Calculated properties

With r2SCAN+rVV10, we obtain for Nb4PTe4 (space group Pbam, No. 55) a volume of 26.1 Å³/atom. Calculations on La4Sn3GeO14 (space group R-3m) (temperature: 300) with Boltzmann equation in PET-MAD, on a structure that the potential relaxed and DFT didn't yield a share of the lattice thermal conductivity that is tunnelling between modes at 300 K by the Boltzmann equation in a learned potential of 11.00 %, a share of the heat-carrying phonons' scattering that is by four-phonon collisions at 300 K by the Boltzmann equation in a learned potential of 10.0 %, a free path beyond which half of the heat is carried at 300 K by the Boltzmann equation in a learned potential of 32.2 nm, a lattice thermal conductivity along a at 300 K by the Boltzmann equation in a learned potential of 3.96 W/(m K), a lattice thermal conductivity along b at 300 K by the Boltzmann equation in a learned potential of 3.96 W/(m K) and a lattice thermal conductivity along c at 300 K by the Boltzmann equation in a learned potential of 5.49 W/(m K). Calculations on Cs6Rb2AuTl6In5 (space group R-3c, No. 167) with r2SCAN+rVV10 yield a magnetic moment of 0.00 μB/atom. Calculations on GaSbS (space group Pnma, No. 62) with DFT-HSE06 yield a computed least direct gap of 1.66 eV. With Boltzmann equation in the hybrid HSE06, we obtain for Cu2Zn3O5 (space group I-4m2, No. 119) (temperature: 300) a mean width of the phonons, as a share of their frequency, in HSE06 at 300 K of 1.0 % and a share of the lattice thermal conductivity that is tunnelling between modes at 300 K by the Boltzmann equation in HSE06 of 1.11 %. With r2SCAN+rVV10, we obtain for the (11-21) facet of BeTe (beryllium telluride) (space group P63mc, No. 186) (remark: may be polar) a surface energy of 0.68 J/m2. Calculations on CuGaGeSiAs4 (space group I-4, No. 82) with DFT-r2SCAN yield a formation energy of -0.19 eV/atom. With r2SCAN+rVV10, we obtain for Li3ScMo2Ir6 (space group Immm, No. 71) a volume of 13.9 Å³/atom.